At the one-shot HSE06 on r²SCAN+rVV10 orbitals and geometries level, a freestanding anatase (I41/amd) TiO₂ (100) slab with 8 cation layers (2×1 slab model with a 72 Å² cross section, 4 HF added to each of its two faces) (remark: not checked against measurements; these methods wrongly put other TiO2 phases below rutile) shows an energy relative to bulk rutile (P42/mnm) and isolated HF at 0 K of -212.7 meV per cation and a bulk energy of the corresponding polymorph with respect to rutile (P42/mnm) of -90.5 meV per cation.
At the r²SCAN+rVV10 level, one Ar atom in low-density a-SiO₂ (at rest in the lowest-energy site of one cell, centered 3.35 Å from the nearest atom of the pristine glass, shortest contact Ar–O 3.36 Å) (remark: the glass is a bond-switching model) shows a Bader charge on Ar of 0.00 e, a displacement of the most displaced atom of the amorphous host of 0.02 Å and a strain energy of the glass network of 0.00 eV.
At the CCSD(T)//ωB97X-D3(BJ) level, the gas-phase dissociative ionization e⁻ + Zr(NMe2)(OH) → Zr(OH)⁺ + NMe2 + 2 e⁻ (remark: not checked against measurements; a ground state's spin is unsure) shows a thermochemical threshold Eth(0 K) of 10.09 eV.
According to PBEsol, wurtzite GaN co-doped with Sr (12.5% of cation sites) and Ti (12.5% of cation sites) (fully relaxed, single Ga₃₆Sr₆Ti₆N₄₈ SQS, single domain) (remark: the same calculation in r2SCAN+rVV10 missed its lab check) has a d33 of 5.0 pm/V, a d31 of -2.1 pm/V, a d15 of -4.3 pm/V and an effective piezoelectric coefficient d33,f of a clamped film along c of 3.39 pm/V.
According to HSE06 ΔSCF on r²SCAN+rVV10 geometries, a Hf atom (in F5H5HfN3W; bonded to 3 N and F, and to 3 N of the surface) of the adsorbed product of the step Hf-N-H* + WF6 → Hf-N-WF5* + HF (earlier: HfCl4 binds at N-H and loses Cl as HCl, then NH3 replaces the grafted group's Cl with NH2, releasing HCl (three times)) on β-Si3N4(0001) with 6.0 NH2 and 6.0 NH per nm² (coverage 0.67 per nm²) (remark: not checked against measurements; the product may have lower forms; less sure for a transition metal in a compound) has a Hf 4f7/2 XPS peak shift in binding energy, referenced to Hf with 4 bonded Cl neighbours in HfCl₄ vapour of -4.42 eV.
According to r²SCAN+rVV10, a surface Al atom (bonded to 3 N, and to O of the adsorbate; 0.1 Å above the adsorbate-free surface's top heavy atom) beside reacted MeOH (split into CH3O (on Al) and H (on N)) on pristine AlN (101̄0) facet (1.08 nm⁻² coverage) (remark: other products may be lower) has a min. Al-N bond distance of 1.89 Å, a maximum bond distance r_max(Al–N) of 1.92 Å and an aluminum–oxygen bond distance to the adsorbate of 1.71 Å.
According to r²SCAN+rVV10, a T-phase (P42/nmc) ZrO₂ (101) film with 3 layers of metal ions and vacuum on both sides (indexed with a = 3.6 Å, b = 3.6 Å, c = 5.2 Å, no adsorbates) (remark: not checked against measurements) has an average bond distance in metal layer 1 counting inward from the surface (mean of top and bottom) of 2.163 Å and an average bond distance in metal layer 2 counting inward from the surface (mean of top and bottom) of 2.164 Å.
At the rev-vdW-DF2 level, AlH₃I* + ScI₂* → AlH₂I* + ScHI₂* on Al₃Sc(111) (Al/Sc termination) (remark: this method missed its lab check; a pose with a barely broken bond is lower; the barrier may be too low, as DFT didn't follow the whole path; a lower minimum lies just before the saddle; the top lies below the separated reactants or products) shows a ΔE‡ from the separately adsorbed reactants of -0.87 eV.
At the ωB97X-D3(BJ) level, gaseous C6H5I⁺ (doublet, cation of: iodobenzene) shows a lowest Hirshfeld spin population among the CH groups of 0 and a max Hirshfeld ρ_spin on one CH group of 0.24.
At the detailed balance with unit sticking on rev-vdW-DF2 level, C₆H₆ adsorbed on the Co(0001) surface (remark: this method missed its lab check on binding energies) shows a desorption rate constant at 200 °C, log10(k/s⁻¹) of -1.2, a desorption rate constant at 300 °C, log10(k/s⁻¹) of 1.8 and a desorption rate constant at 400 °C, log10(k/s⁻¹) of 3.9.
At the HSE06 on r²SCAN geometries level, an O atom (neighbours Ga at 2.00 Å (which has 4 O), Ga at 2.01 Å (5 O), In at 2.18 Å (4 O), In at 2.24 Å (4 O); 3.16 Å from the defect) at an O vacancy (charge +1; the missing O was bonded to 2 In and 2 Zn; nearest metals In at 2.2 Å, Zn at 2.4 Å, In at 2.5 Å, Zn at 2.6 Å and Ga at 3.7 Å) in amorphous InGaZnO₄ with a low mass density of 5.24 g cm⁻³ (remark: not checked against measurements; a learned potential made the glass; this form is never the stable one in HSE06) shows an isotropic ¹⁷O hyperfine constant a_iso of -141 MHz, an oxygen-17 principal hyperfine parameter A of smallest magnitude of -118 MHz, a principal value of A(¹⁷O) with the second-largest magnitude of -119 MHz and a ¹⁷O hyperfine principal value (largest in magnitude) of -187 MHz.
At the harmonic transition-state theory on optB88-vdW//rev-vdW-DF2 level, the reaction TiI* + H* → Ti* + HI* on Al-terminated γ-TiAl(110) (remark: the same calculation in rev-vdW-DF2 missed its lab check on barriers; no saddle was found on the path) shows a log10 k_fwd (s⁻¹ per site, unit coverages) at 200 °C of -13.4, a log10 k_fwd (s⁻¹ per site, unit coverages) at 300 °C of -8.5 and a log10 k_fwd (s⁻¹ per site, unit coverages) at 400 °C of -5.1.
At the r²SCAN+rVV10 on rev-vdW-DF2 geometries level, an ordered monolayer of the phosphonic acid C2H7O3P (R-PO(OH)2 → RPO3H* + ½ H2, R = ethyl) on adsorbate-free TiN(100) (molecules packed at 4.48 per nm², 2 to a cell) (remark: this kind of calculation missed its lab check; such changes were mostly too negative) shows a work function shift ΔΦ on coating of 0.55 eV.
According to DD-PBE0 on HSE06 geometries, a phosphorus dopant on an oxygen site in Mg1 O1 (q = +1, S = 1, approximate D3d symmetry) (remark: such values missed their lab check; not corrected for spin contamination) has a DSS of 8577 MHz and a magnitude of the zero-field splitting parameter E (spin-spin contribution only) of 0.00 MHz.
At the scalar-relativistic LDA level, a free pair of neutral xenon and gold atoms (lowest potential curve found, separated-atom asymptote set to zero) (remark: not checked against measurements) shows an interaction energy at a separation of 0.4 Å of 8990.8 eV, an interaction energy at a separation of 0.45 Å of 6288.2 eV, an interaction energy at a separation of 0.5 Å of 4555.3 eV, an interaction energy at a separation of 0.6 Å of 2549.1 eV, an interaction energy at a separation of 0.7 Å of 1475.6 eV and an interaction energy at a separation of 0.8 Å of 889.8 eV.
At the r²SCAN on PBEsol geometries level, randomly placed C atoms on Si sites in Si2 Ti1 (space group Fddd) (defect-to-lattice-site ratio 11.9:100, corresponding to 18% of the silicon positions) (remark: the lattice partly rebuilt itself on relaxing) shows an electronic density of states at the Fermi energy, N(EF) of 0.39 states/(eV atom).